Computed values

MS-PBEl run on triclinic Au3O6Sc (P-1, No. 2) (remark: doubtful: it includes the strain energy of another functional's geometry) finished: formation energy = -0.93 eV/atom
HISS run on rhombohedral ordered Cd0.4Zn0.6S0.2Te0.8 (11-20) (R3m, No. 160), d_slab = 4.3 Å finished: ionization energy = 6.36 eV